Simulation summary

Compound  Case  Theory  IP [eV]
Na<sub>3</sub>H<sub>2</sub>I  slab model of the (100) surface, thickness t ≈ 9 Å (ordered-cell indices)  PBEsol+D3(BJ)  4.78